We ran rMS-RPBEl on Li₂TiTeO₆ [R3] (remark: doubtful) and found that its conduction-band effective mass is 1.19 m_0.